mBJ predicts that BeP2 (space group P2_1/c) (10 GPa) has a hole mass (harmonic mean over directions) of 0.464 m_e.
PET-OMat-S (machine-learned potential) predicts that Pt5TiGe3 (space group Amm2) has a lowest optical phonon at the zone centre (negative if imaginary) of 48.66 cm⁻¹.
MS-PBEl gives RuCo2CuAl4 (space group I4/mmm) ((001)-plane biaxial strain: +1.5%) a density of states within about 0.2 eV of the Fermi level of 0.392 states/eV per atom.
AM05 gives Ag9NTe3 (space group Pm-3m) a density of states within about 0.4 eV of the Fermi level of 0.262 states/eV per atom.
rev-vdW-DF2 gives Li2WS4 (space group I-42m) a shear modulus (Hill average) of 8.85 GPa, a Young's modulus (Hill average) of 21.94 GPa, an elastic constant C11 of 45.31 GPa, an elastic constant C12 of 3.09 GPa and an elastic constant C13 of 8.61 GPa.
OFR2 predicts that Ti3Sn (space group Pm-3m) (+3.38% shear strain between [110] and [001]) (remark: doubtful) has a mean Fermi velocity of 1.845 10⁵ m/s.
optB88-vdW gives IrSn (space group R-3m) a transverse speed of sound in a polycrystal of 1.800 km/s and an elastic Debye temperature of 228.1 K.
LDA predicts that YSe (space group P6_3mc) has a density of states within about 0.2 eV of the Fermi level of 1.820 states/eV per atom and a mean Fermi velocity of 1.624 10⁵ m/s.
OFR2 gives Sr2TiBiSe6 (space group R-3) a density of states within about 0.2 eV of the Fermi level of 0.653 states/eV per atom.
PET-MAD-S 1.6 (machine-learned potential) gives Nb2GaSn3 (space group Fdd2) a lowest optical phonon at the zone centre (negative if imaginary) of 33.87 cm⁻¹.
PET-OMat-S+D3(BJ) (machine-learned potential) gives hexagonal SrNiO3 (remark: without LO-TO splitting) a highest zone-center phonon frequency of 656 cm-1.
HSE06 predicts that SrPbF6 (space group R-3) has a calculated smallest direct gap of 5.048 eV.